First-principles data

trigonal Ba3Pd6Sb2As (space group #164) by r2SCAN+rVV10 -> avg. Bader vol. (Ba) 27.9 Å³, avg. Bader vol. (Pd) 22.1 Å³, avg. Bader vol. (Sb) 38.0 Å³, avg. Bader vol. (As) 16.3 Å³